Compound  Space group  Case  Method  Remark  Result
amorphous SiO2 surface carrying 4.1 × 10¹⁴ OH/cm²  -  band of the antisymmetric Si-O stretch of O bonded to two Si (one mode per cell) at the reacting site before the step O-H* + O-SiCl3* → (O)2SiCl2* + HCl (earlier: SiCl4 binds at O-H and loses Cl as HCl), cell covering 1.5 square nanometres  r2SCAN+rVV10  one small patch, and a learned potential made the glass  bond length averaged over the stretching bonds 1.622 Å; bond-parallel Cartesian force constant k∥ between the two bonded atoms 25.6 eV/Å²; contribution of the assigned motion to the band 68 %
gas-phase ion-pair formation e⁻ + AlMe3(NCMe) → AlMe2(NCMe)⁺ + CH3⁻ + e⁻  -  NCMe: acetonitrile  PBE0-D3(BJ)//ωB97X-D3(BJ)  not checked against measurements  thermochemical threshold at 0 K 8.16 eV
the gas-phase dissociative electron attachment e⁻ + NbOCl2 → NbOCl⁻ + Cl  -  -  CCSD(T)//ωB97X-D3(BJ)  not checked against measurements; some of this molecule's thresholds have a large triples correction  thermochemical threshold at 0 K 3.19 eV
gaseous In(SiH3)3⁻  -  doublet, anion of: tris(silyl)indium  ωB97X-D3(BJ)  -  zero-point energy 1.964 eV
amorphous In-Ga-Zn-O (In:Ga:Zn = 5:1:6)  -  O atom (bonded to 1 In, 1 Ga and 1 Zn at 1.85 to 2.18 Å), non-defective cell, melt-quench realization 1  r2SCAN  such values missed their lab check; a learned potential made the glass; the sign means little, as η is near 1  ¹⁷O quadrupolar coupling constant C_Q 3.67 MHz; asymmetry ηQ of the quadrupole coupling tensor 0.92
β-Si3N4(0001) with 6.0 NH2 and 6.0 NH per nm²  -  Hf atom (bonded to 4 Br, and to N of the surface) of intact adsorbed HfBr4, coverage 0.67 per nm²  r2SCAN ΔSCF on r2SCAN+rVV10 geometries  not checked against measurements; less sure for a transition metal in a compound  Hf 4f7/2 BE shift, initial-state part (reference: Hf bonded to 4 Br in gas-phase HfBr4) -1.51 eV
elementary step cyclo[C(CH(CH3)2)CHCHC(CH3)(O)CHCH]* -> cyclo[C(CH(CH3)2)CHCC(CH3)(O)CHCH]* + H* on the Ru(10-15) surface  -  -  harmonic transition-state theory on optB88-vdW//rev-vdW-DF2  the same calculation in rev-vdW-DF2 missed its lab check on barriers  log10 k_fwd (s⁻¹) at 200 °C 5.9; log10 k_fwd (s⁻¹) at 300 °C 7.0; log10 k_fwd (s⁻¹) at 400 °C 7.8; log10 of the site-normalized backward rate constant in s⁻¹ at unit coverages, 300 °C 6.1
gas-phase dissociative electron attachment e⁻ + Hf(CH2Ph)Cl3 → Hf(CH2Ph)Cl2 + Cl⁻  -  -  B2GP-PLYP-D3(BJ)//ωB97X-D3(BJ)  not checked against measurements  thermochemical threshold at 0 K 1.64 eV
Zn in place of one Si atom in the top plane of the Si-terminated NiSi2(111) surface  -  -  rev-vdW-DF2  this method missed its lab check on pure metals  Zn_Si defect formation energy with chemical potentials from solid Zn and solid Si -0.03 eV; solute segregation energy (zero at the corresponding site 4.6 Å deep, negative where this site is more stable) 0.27 eV
wurtzite AlN with Y on 16.7% of the cation sites, with the dopants filling whole columns along c  -  stress-free, Al40Y8N48 cell  r2SCAN+rVV10  this method missed its lab check  ε∞,⊥ 4.74; electronic contribution-only relative permittivity ε∞,33, 3 ∥ c 4.76
zinc-blende SiGe  -  P_i migration, an ordered alloy, path: the lowest for long-range travel, charge -1  PBEsol  a rival form or path lies close; not checked against measurements  lowest principal value of the elastic dipole difference, saddle point minus orientation-averaged ground state (positive = expansive) -7.3 eV; intermediate principal component of the activation elastic dipole, saddle point minus orientation-averaged ground state (positive if it expands the crystal) -2.6 eV; ΔP_max, largest principal elastic dipole of the transition state after subtracting the orientation-averaged ground-state dipole (positive for dilatation of the crystal) 11.0 eV
reaction RhF6(g) + 3/2 CH3OH(g) → Rh(s) + 3/2 CO(g) + 6 HF(g)  -  -  optB88-vdW//rev-vdW-DF2  this method missed its lab check, putting depositions too far uphill  ΔE_rxn (electronic) -4.72 eV; reaction free energy ΔG(T = 200 °C, pi = 1 bar for each gas) -8.35 eV; reaction free energy ΔG(T = 300 °C, pi = 1 bar for each gas) -9.05 eV; reaction free energy ΔG(T = 400 °C, pi = 1 bar for each gas) -9.75 eV
Al(C2H5)3Cl* + RhCl2* → Al(C2H5)2Cl* + Rh(C2H5)Cl2* on RhAl(110) (Al/Rh termination)  -  -  harmonic transition-state theory on rev-vdW-DF2  this method missed its lab check on barriers; the saddle is only one stage's, and another may be higher; DFT didn't follow the whole path  common logarithm of the rate constant of the forward reaction in s⁻¹ per site, at 200 °C and unit coverages 5.6; common logarithm of the rate constant of the forward reaction in s⁻¹ per site, at 300 °C and unit coverages 6.9; common logarithm of the rate constant of the forward reaction in s⁻¹ per site, at 400 °C and unit coverages 7.9; log10 of the site-normalized backward rate constant in s⁻¹ at unit coverages, 300 °C 1.2
non-crystalline HfO2 with 6.7 surface OH groups per square nanometer  -  reaction WF6 → WF5* + F*, supercell area 1.19 nm², p_gas = 10 Pa  transition-state theory on ωB97M-V//r2SCAN+rVV10  r2SCAN+rVV10 missed its lab check on sticking probabilities; a higher saddle may lie on the way; includes a rearrangement of the surface; one patch of a glass that a learned potential made; other bonds change too  log10[k(250 °C)/s⁻¹] for the adsorbed precursor state reacting 4.3
process Zr(O)H(g) + e⁻ → ZrO(g) + H⁺(g) + 2e⁻  -  -  r2SCAN-D4//ωB97X-D3(BJ)  not checked against measurements; a ground state's spin is unsure  thermochemical threshold at 0 K 16.42 eV
ZrSiO4  I41/amd  vacancy of O, charge -1, spin 1/2, about Cs symmetry, nucleus: O with 1 Si at 1.61 Å and 2 Zr at 2.21 to 2.26 Å, 2.26 Å from the atom with the most spin  HSE06  the sign means little, as η is near 1  ¹⁷O quadrupole coupling constant 2.77 MHz; asymmetry of the EFG tensor 0.92
Zr3O  R32, no. 155  r2SCAN lattice parameters and atomic positions  LAK + Boltzmann transport with a constant mean free path  the same calculation in r2SCAN missed its lab check; so anisotropic that a polycrystal's value can lie far from the mean  ordinary low-field Hall coefficient RH for B ∥ a at 295 K (negative for electrons) -8.12 ×10⁻¹⁰ m³/C; low-field ordinary Hall coefficient RH at 295 K for B ∥ c -7.61 ×10⁻¹⁰ m³/C; direction-averaged ordinary low-field Hall coefficient RH at 295 K (negative for electrons) -7.95 ×10⁻¹⁰ m³/C
amorphous Ta2O5 with 4.7 OH per nm²  -  reaction O-H* + MoCl5 → O-MoCl4* + HCl at a full inhibitor layer of aniline (bound by aniline + OH* → C6H6N* + H2O; 3.9 per nm²), less one molecule per cell,, 1.27 nm² cell  r2SCAN+rVV10  one patch of a glass that a learned potential made; the slab has a lower form  transition-state Bader charge of the reacting O atom -1.16 e; transition-state Bader charge of the reacting H atom 0.44 e; transition-state Bader charge of the reacting Mo atom 1.95 e; transition-state Bader charge of the reacting Cl atom -0.43 e
gaseous Ga(SiMe3)Cl2  -  name: dichloro(trimethylsilyl)gallium  ωB97M-V//ωB97X-D3(BJ)  -  energy of the optimised cation relative to the vertically ionised molecule -0.79 eV; anion relaxation energy (E_relaxed − E_neutral geometry) -0.95 eV
breakup of the free negative ion SbF⁻ into atomic antimony and F⁻  -  -  ωB97M-V//ωB97X-D3(BJ)  not checked against measurements  dissociation energy at 0 K 2.15 eV
IGZO  P2/m, no. 10  Se-on-O substitution, ordered cations, at the O site with nearest neighbours 1 Ga + 3 In (d_avg = 2.15 Å), spin moment 0 μB in the +4 charge state and 1 μB in the +3 charge state  r2SCAN  it has rearranged away from the named sites; one charge is never the lowest (negative U); an unsure charge correction; from an extrapolated curve; such values missed their lab check  E_rel (q = +4, from the q = +3 geometry) 2.06 eV; Huang–Rhys factor on the q = +4 potential energy surface, starting from the q = +3 structure 62; E_rel (q = +3, from the q = +4 geometry) 1.44 eV; Huang–Rhys factor on the q = +3 potential energy surface, starting from the q = +4 structure 78
gaseous RhCp(CO)  -  name: carbonyl(cyclopentadienyl)rhodium  B2GP-PLYP-D3(BJ)//ωB97X-D3(BJ)  not checked against measurements  anion VDE 2.17 eV
bixbyite indium oxide  Ia-3, no. 206  W-on-In substitution, most favourable atomic arrangement for each defect charge  DD-r2SCAN  not checked against measurements  minimum principal component of the elastic dipole tensor, charge state +3, Fermi level at the valence band maximum (positive for expansion) 0.3 eV; middle eigenvalue of the elastic dipole tensor, charge state +3, EF at the valence band maximum (positive for lattice expansion) 1.1 eV; most positive principal value of the elastic dipole tensor for charge state +3, Fermi level pinned at the VBM (positive for an expansive defect) 1.4 eV
bare Mo(110)  -  reaction MoO2Cl2 → MoOCl2* + O* at a full inhibitor layer of butylamine (bound by BuNH2 → C4H10N* + ½ H2; 5.9 per nm²), less one molecule per cell,, 1.54 nm² cell, gas at 10 Pa  transition-state theory on rev-vdW-DF2//r2SCAN+rVV10  not checked against measurements; from a constrained structure, not a true saddle; other bonds change too; the adsorbed precursor is ionized, so this holds only at about one per cell; the top may be a constrained point on the way into the layer; with estimated vibrations  log10 of the net turnover frequency in s⁻¹ at 250 °C, neglecting competing reactions 3.0; log10 of the net turnover frequency in s⁻¹ at 400 °C, neglecting competing reactions 2.2; log10 of the net turnover frequency in s⁻¹ at 550 °C, neglecting competing reactions 1.8